α-cristobalite SiO2(101) with a single-silanol surface concentration of 4.9 × 10¹⁴ cm⁻², reaction O-AlEt(OH)* + H2O → O-Al(OH)2* + C2H6 (co-reactant's ligand exchange; following O-H* + AlEt3 → O-AlEt2* + C2H6 and then O-AlEt2* + H2O → O-AlEt(OH)* + C2H6; the grafted Al is bonded to one O and one OH of the surface), 1.63 nm² supercell by HSE06-D3(BJ)//r2SCAN+rVV10 (remark: r2SCAN+rVV10 missed its lab check on barriers) → activation barrier (from the adsorbed state) 1.42 eV, transition-state energy (relative to the separated reactants) 0.34 eV, reverse barrier (from the adsorbed products) 2.08 eV
aminated monoclinic HfO2(001), with 3.8 bridging NH2 and 3.8 bridging OH per nm², band of the bend of OH bonded to two Hf (the lower in wavenumber of 2 such; one mode per cell) at the reacting site before the step N-H* + SiMe3(NMe2) → N-SiMe3* + HNMe2, 1.1 nm² cell by rev-vdW-DF2 (remark: not checked against measurements) → infrared intensity (per cell, field normal to the surface) 11 km/mol
lone P ad-atom directly on GaN(10-10), with no layer in between by r2SCAN+rVV10 (remark: may depend on the cell and k-mesh) → distance to the nearest N atom (at the easiest hop's saddle) 1.81 Å, height above the clean surface's outermost atom (at the easiest hop's saddle) 1.34 Å, Bader charge (at the easiest hop's saddle) 0.63 e, magnitude of its Hirshfeld spin moment (at the easiest hop's saddle) 0.09 μB
In-Zn-O in the amorphous phase (In:Zn at. ratio 5:1), In atom (neighbours O at 2.03, 2.18, 2.22, 2.24, 2.24 and 2.32 Å; nearest metal In at 3.19 Å; 2.56 Å from the defect) at interstitial H (charge +1; as a hydroxyl; nearest metals Zn at 2.5 Å, In at 2.6 Å, In at 2.7 Å, In at 2.9 Å and In at 3.1 Å) by r²SCAN (remark: not checked against measurements; a learned potential made the glass; without the cell's charged background, about 0.2 eV higher per unit of positive charge; with the core hole its sign may differ) → initial-state In 1s binding-energy shift (relative to its element's mean in the defect-free film) -0.13 eV, initial-state In 1s binding-energy shift (relative to the same atom without the defect) -0.31 eV
β-Si3N4, Ge–Hf complex (Ge_{Si}–Hf_{Si}), charge -1, spin 1/2, about C1 symmetry, nucleus: Si with 4 N at 1.72 to 1.74 Å, 4.61 Å from the atom with the most spin by HSE06 (remark: this charge is never the stable one; the isotropic part lacks core polarization) → isotropic ²⁹Si hyperfine coupling a -65.9 MHz, axial ²⁹Si hyperfine coupling b (A∥ = a + 2b) -3.77 MHz
Nb:MgZnO2 (Pmc2₁) at [Nb] = 6.6×10²⁰ cm⁻³, i.e. 3.12% of the Zn sites, chemically ordered alloy, periodic neutral impurities, r2SCAN lattice of the undoped host, spin-orbit coupling neglected by r²SCAN (remark: not checked against measurements) → magnetic moment per dopant 2.01 μB, magnetic moment on Nb 1.48 μB, magnetic moment on Nb's neighbors 0.12 μB